Calculated properties

## orthorhombic B3Rh2Sc (Cmcm, No. 63)
r2SCAN meta-GGA results
resistivity–mean free path product along the worst axis: 60.9 ×10⁻¹⁶ Ω m²

## orthorhombic As2P3Sr8 (Cmmm, No. 65)
r2SCAN+rVV10 results
resistivity–mean free path product along the worst axis: 115 ×10⁻¹⁶ Ω m²
charge-current spin polarization Pj: 52 %

## tetragonal FeMnSi2 (P4/mmm, No. 123)
r2SCAN meta-GGA results
resistivity–mean free path product along the worst axis: 10.8 ×10⁻¹⁶ Ω m²
charge-current spin polarization Pj: -31 %

## orthorhombic CuGe2SiSr2 (Fmmm, No. 69)
r2SCAN meta-GGA results
resistivity–mean free path product along the worst axis: 138 ×10⁻¹⁶ Ω m²

## orthorhombic BePd3 (Cmcm, No. 63)
r2SCAN meta-GGA results
resistivity–mean free path product along the worst axis: 15.2 ×10⁻¹⁶ Ω m²

## tetragonal AcAl2Hg2 (P4/nmm, No. 129)
r2SCAN meta-GGA results
resistivity–mean free path product along the worst axis: 27.7 ×10⁻¹⁶ Ω m²

## orthorhombic As3Hf2Ni3 (Pnma, No. 62)
r2SCAN meta-GGA results
resistivity–mean free path product along the worst axis: 28.5 ×10⁻¹⁶ Ω m²

## hexagonal Ag2CuIn3Mg3 (P-62m, No. 189)
r2SCAN meta-GGA results
resistivity–mean free path product along the worst axis: 14.8 ×10⁻¹⁶ Ω m²